[OFR2] FeAl6Si2 (space group P-62m, hexagonal), Ga on the Si site (GaSi), substitution level 1/6: density of states within about 0.4 eV of the Fermi level = 0.383 states/eV per atom
[HSE06] YPt6B2 (space group P-31m), Cl substituting for B, 1 in 6: density of states within about 0.4 eV of the Fermi level = 0.257 states/eV per atom
[r2SCAN] Co4NiCu3 (space group R-3m), Fe substituting for Co (next to 6 Co and 6 Cu), 1 in 16: density of states within about 0.4 eV of the Fermi level = 0.807 states/eV per atom, spin polarisation near the Fermi level = -67.16 %, net spin moment of the cell = 31.54 μB, largest spin moment on one atom = 2.887 μB
[r²SCAN+D3(BJ)-ATM] SrPdRhGe2 (space group P4/nmm): density of states within about 0.4 eV of the Fermi level = 0.411 states/eV per atom
[r2SCAN] CaNi4Au8 (space group C2/m, monoclinic), neutral Au self-interstitial (Au_i), supercell of 26 atoms (remark: doubtful: a label or description may not fit the structure that was computed): density of states within about 0.4 eV of the Fermi level = 0.650 states/eV per atom
[PBEsol] Ta3Si5C8 (space group P3m1, trigonal), N on the C site (NC) (site 3 of 8), dopant: N, 12.5%: density of states within about 0.4 eV of the Fermi level = 0.341 states/eV per atom
[PBEsol] TiTaMo2Co12 (space group P-6m2, hexagonal), neutral Ta-on-Mo antisite (TaMo), supercell of 48 atoms: density of states within about 0.4 eV of the Fermi level = 1.025 states/eV per atom
[SG4] W2TiSiC4 (space group P3m1, trigonal) (remark: doubtful: the average over energy may be far from the value at the Fermi level itself, and can even change the other way): density of states within about 0.4 eV of the Fermi level = 0.415 states/eV per atom
[GAM] Y8ZnTe4Se3 (space group R-3m, rhombohedral), neutral missing Te atom (VTe) (site 1 of 2), supercell of 32 atoms: density of states within about 0.4 eV of the Fermi level = 0.535 states/eV per atom
[PBEsol] Zr4VC2N3 (space group Imm2, orthorhombic), neutral C-on-N antisite (C_N) (site 3 of 3), supercell of 30 atoms: density of states within about 0.4 eV of the Fermi level = 0.382 states/eV per atom
[optB88-vdW] Ba2Au6ZnGa (space group R-3m, rhombohedral), Al on the Ga site (AlGa), substitution level 1/4: density of states within about 0.4 eV of the Fermi level = 0.388 states/eV per atom
[HSE06] C11b Cr2Al (space group I4/mmm), Hf substituting for Cr, 1 in 18: density of states within about 0.4 eV of the Fermi level = 0.458 states/eV per atom
[PBEsol] Mg3CuAl3Ge2 (space group P31m), Ni substituting for Ge, 1 in 6: density of states within about 0.4 eV of the Fermi level = 0.277 states/eV per atom
[r2SCAN] ZrTa3Ir4Si4 (space group Pm, monoclinic): density of states within about 0.4 eV of the Fermi level = 0.382 states/eV per atom
[PBEsol] Cu2GeTe3 (copper germanium telluride) (space group Cc, monoclinic), Bi on the Ge site (BiGe), substitution level 1/6: density of states within about 0.4 eV of the Fermi level = 0.305 states/eV per atom
[PBEsol] InAu (space group Pm-3m): density of states within about 0.4 eV of the Fermi level = 0.403 states/eV per atom, energy of mixing from Au and In in the Im-3m structure = -121.7 meV/atom